DFT results

We ran LC-ωPBE-D3(BJ)/SMD//B3LYP-D4 with no outer waters on the aqueous conversion of [Ga(NH3)5(H2O)]³⁺ (octahedral, singlet) to [Ga(NH3)5]³⁺ (trigonal bipyramidal, singlet) (liquid water as the balancing species) (remark: not checked against measurements) and found that its standard Gibbs free energy change at 25 °C is 11.1 kJ/mol.
When NiSiZr (Pnma) (r2SCAN-optimized geometry with lattice parameters b < a < c) is calculated with PBEsol, the Sharvin conductance per unit area through the (111) plane is 0.0976 ×10¹⁵ S/m².
We ran r2SCAN+rVV10//rev-vdW-DF2 on the reaction Si2H6* → SiH3SiH2* + H* on Si-terminated C54-TiSi2(111) precovered with 8.8 Br per nm² (1.36 nm² cell) (remark: the same calculation in rev-vdW-DF2 missed its lab check on clean surfaces' barriers; the layer has a lower arrangement that the search missed; the surface itself rearranges; the search may have missed a lower arrangement of the layer; may include a further rebuilding of the surface; the layer is metastable) and found that its apparent activation barrier, referenced to the gas-phase reactant is 1.35 eV.
When heavily doped GaAs (F-43m) with 3.12% substitution of As by S ([S] = 6.9×10²⁰ cm⁻³) (periodic neutral impurities, r2SCAN lattice of the undoped host, spin-orbit coupling neglected) is calculated with r2SCAN (remark: the same calculation in HSE06 missed its lab check), the absorption-edge blueshift of the pristine host in the rigid-band approximation (RBA) at equivalent electron doping is 0.798 eV, the electron effective mass from the plasma frequency (undoped host, rigid bands, same n) is 0.198 m0 and the unscreened ħω_p (undoped host, rigid bands, same electron concentration) is 2.19 eV.
We ran r2SCAN on W substituting for Ni at the Σ5 (310)[001] symmetric tilt grain boundary in CsCl-type NiAl (substituting on the most compressed Ni site, one solute atom per 0.78 nm²) (remark: not checked against measurements) and found that its E_seg relative to a substitutional site in bulk NiAl (negative if bound) is -0.20 eV.
We ran r2SCAN on an In atom (bonded to 5 O at 2.04 to 2.37 Å) in a-In–Ga–Zn–O with cation ratio In:Ga:Zn = 2:1:2 (quenched sample no. 4, free of defects) (remark: such values missed their lab check, which had only other elements; a learned potential made the glass) and found that its ¹¹⁵In C_Q is -126 MHz and its quadrupolar asymmetry parameter η_Q is 0.30.
When the dissociation of adsorbed CH3C(CH3)NCCHN into adsorbed CH3C(CH2)NCCHN and H on the Al/Co-terminated CoAl(110) surface is calculated with optB88-vdW//rev-vdW-DF2 (remark: not checked against measurements), the ΔE of reaction with adsorbates at infinite separation is -0.04 eV.
We ran HSE06 on r2SCAN geometries on an In atom (bonded to 5 O; 3.96 Å from the defect) at an O vacancy (charge +2; the missing O was bonded to 2 In, 1 Ga and 1 Zn; nearest metals Zn at 1.9 Å, In at 2.3 Å, In at 2.5 Å, Ga at 2.5 Å and Ga at 3.6 Å) in a-In–Ga–Zn–O with cation ratio In:Ga:Zn = 10:1:1 (remark: such values missed their lab check, which had only other elements; a learned potential made the glass) and found that its ¹¹⁵In C_Q is 254 MHz.
When (cyclopentadienyl)tris(dimethylamido)hafnium adsorbed on a full inhibitor layer of acetylacetone (enol) (bound by Hacac + OH* → C5H7O2* + H2O; 3.3 per nm²), less one molecule per cell, on amorphous HfO2 with 6.7 OH/nm² (1.19 nm² surface unit cell, gas-phase pressure of 10 Pa) is calculated with transition-state theory on ωB97M-V//r2SCAN+rVV10 (remark: not checked against measurements; one patch of a glass that a learned potential made; with estimated vibrations), the lg θ_eq for molecular adsorption at 250 °C, with no reactions considered is -8.1.
When *CHCHCH → *CHCHC + *H on t-WSi2(112) (tetragonal phase, Si-terminated) is calculated with r2SCAN+rVV10//rev-vdW-DF2 (remark: the same calculation in rev-vdW-DF2 missed its lab check), the reaction barrier measured from the adsorbed reactant is 0.90 eV.
We ran r2SCAN on an O vacancy in an O-enriched stack of amorphous Al2O3 between Mo(110) electrodes, 6.2 extra O per nm² (1.2 Å from the outermost atomic plane of the electrode at interface 2, coordinated by 1 Al and 3 Mo, 8.9×10¹³ cm⁻²) (remark: one site in one model; not checked against measurements) and found that its formation energy with E_F at the electrode Fermi level, relative to O2 molecules is 4.23 eV, its energy change on transferring O from this site to an interstitial site within the gate metal (negative if favorable) is 3.09 eV and its energy change on moving this site's O atom to the closer interface (negative if energetically favorable) is 0.12 eV.
When the gas-phase dissociative ionization e⁻ + GeHF2 → GeHF + F⁺ + 2 e⁻ is calculated with ωB97M-V//ωB97X-D3(BJ) (remark: not checked against measurements), the thermochemical threshold E_th(0 K) is 21.19 eV.
We ran DD-PBE0 on HSE06 geometries on a missing Ga atom in zinc-blende GaP (F-43m) (charge 0, spin 3/2, about Td symmetry, nucleus: Ga with 4 P at 2.36 to 2.37 Å, 5.98 Å from the atom with the most spin, mean of 12 alike) and found that its integrated spin magnetization in the atom's Voronoi volume is 0.006 electrons.
When gas-phase dissociative attachment (e + MoO2Cl2(OH2) → O + MoOCl2(OH2)⁻, anion made up of weakly associated fragments) is calculated with r2SCAN-D4//ωB97X-D3(BJ) (remark: not checked against measurements), the thermochemical threshold E_th(0 K) is 4.45 eV.
We ran rev-vdW-DF2 on C_Al in RuAl(100) (Al termination, depth 2.8 Å) (structural relaxation displaces carbon from the site) (remark: this method missed its lab check on pure metals) and found that its substitution energy of C for Al (C referenced to gas-phase CH4 minus 2 H2, Al to solid Al) is 4.59 eV and its ΔE_seg (this site minus the equivalent site at 5.8 Å depth) is -0.22 eV.
When an O atom (of a hydroxyl; neighbours Zn at 2.08 Å (which has 5 O), In at 2.27 Å (6 O), In at 2.31 Å (4 O); H at 0.976 Å; 0.98 Å from the defect) at interstitial H (charge -1; as a hydroxyl; nearest metals Zn at 2.3 Å, In at 2.4 Å, In at 2.7 Å, In at 2.8 Å and In at 3.0 Å) in a-In–Ga–Zn–O with cation ratio In:Ga:Zn = 3:1:2 is calculated with HSE06 ΔSCF on r2SCAN geometries (remark: a learned potential made the glass; metals trap two of the electrons, and in HSE06 such forms are almost never as stable as charge +1; includes a lasting rearrangement of the glass; without the cell's charged background, about 0.2 eV higher per unit of positive charge), the E_B(O 1s) − ⟨E_B(O 1s, defect-free film)⟩ is 1.80 eV.
When the elementary step CH2C* → CHC* + H* on O-covered Ir(111) with 7.8 preadsorbed O atoms per nm² (A = 1.03 nm²) is calculated with RPBE//rev-vdW-DF2 (remark: not checked against measurements), the ΔE of reaction with adsorbates at infinite separation is 1.37 eV.
When the reaction O-H* + butanal → O-(butanal·H)* on amorphous SiO2 with 4.1 OH/nm² (1.45 nm² surface unit cell, gas-phase pressure of 10 Pa) is calculated with transition-state theory on r2SCAN+rVV10 (remark: this method missed its lab check on sticking probabilities; one patch of a glass that a learned potential made; the product can fall back, so it assumes a further step that takes 1 s; the slab has a lower form), the log10(net TOF / s⁻¹) at 150 °C, without competing reactions is -6.9, the log10(net TOF / s⁻¹) at 250 °C, without competing reactions is -8.3, the log10(net TOF / s⁻¹) at 350 °C, without competing reactions is -9.3 and the log10(net TOF / s⁻¹) at 450 °C, without competing reactions is -10.0.
When wz-Al0.75Sc0.25N:Mg,Si with 2.08% Mg and 2.08% Si as percentages of all cation sites (σ = 0, single SQS configuration, Al34Sc12SiMgN48) is calculated with r2SCAN, the ε_11^S (static, ⊥ c) is 9.11 and the ε_33^S (static) is 11.94.
When the reaction Zr-O + H2O → Zr-OH + H-O of one molecule with one Zr-O bond in amorphous ZrO2 network (in the reaction product formed at one typical 2.05 Å bond, where the attacked Zr had 6 O ligands and the departing O bound 3 Zr at 99° and 125° to that bond) is calculated with r2SCAN+rVV10 (remark: a learned potential made the glass; other bonds change too; the attacked bond doesn't fully break), the net Bader charge of the zirconium atom under attack is 2.67 e, the q_Bader(leaving O) is -1.34 e, the Bader charge on the O atom of the molecule is -1.37 e and the QTAIM charge of the transferred H atom is 0.62 e.
We ran r2SCAN on the Al-terminated θ-CuAl2(110) / 4 atomic planes of hcp Ru(0001) / Al-terminated θ-CuAl2(110) junction (bottom layer first, 1, 3 and 1 surface cells matched in that order, strain at most 3.1%, close-packed rows parallel) (remark: this method missed its lab check; an idealized interface) and found that its work of adhesion (W_adh) of the upper CuAl2 to the Ru interlayer is 3.60 J/m².
When gaseous AlHCl2 (name: dichlorohydridoaluminium) is calculated with B2GP-PLYP-D3(BJ)//ωB97X-D3(BJ) (remark: not checked against measurements), the adiabatic electron affinity (AEA) is 0.90 eV and the anion VDE is 2.01 eV.
When wz-GaN:Zn,Zr with 8.33% Zn and 8.33% Zr as percentages of all cation sites ((0001) film, -2% biaxial strain, one Ga40Zn4Zr4N48 SQS) is calculated with r2SCAN+rVV10, the density ρ is 6.220 g/cm3, the ω_eff,⊥ of the polar phonons (⊥ c) is 558 cm⁻¹ and the effective polar phonon frequency parallel to c is 501 cm⁻¹.
We ran r2SCAN+rVV10 on Si(OEt)4 adsorbed on bare rutile TiO2(110) (coverage 0.87 per nm², intact) (remark: at best metastable, as a reacted form is lower in r2SCAN+rVV10) and found that its shortest bond from adsorbate O to surface Ti is 2.27 Å, its largest Δr(C–O) upon adsorption is 0.055 Å and its largest Δr(Si–O) upon adsorption is 0.046 Å.